| Formula | Symmetry | Case | Method | Remark | Density of states within about 0.2 eV of the Fermi energy [states/eV per atom] |
|---|---|---|---|---|---|
| TiZn₆(0001) slab | R-3m, #166 | 20.7 Å thick film | DFT-LDA | - | 0.457 |
| MgHfNiZn | F-43m | (110) surface, 11.1 Å film | DFT-LDA | - | 0.625 |
| VMo₆(0001) slab | R-3m, #166 | 12.6 Å thick film | GGA-PBEsol | - | 0.854 |
| YTi₂Rh₂(100) slab | I4/mmm, #139 | 4.2 Å thick film | HSE | - | 0.798 |
| LaAuGaAl₂(100) slab | Imm2, #44 | 4.3 Å thick film | r²SCAN | doubtful | 0.498 |
| CaAg₂Zn₂(100) slab | I4/mmm, #139 | 8.3 Å thick film | r²SCAN | doubtful | 0.451 |
| AgSn4 | P4/nbm | - | r²SCAN+SOC | doubtful | 0.403 |
| Sr₃MgIn | Cmcm, #63 | - | optPBE-vdW | - | 0.731 |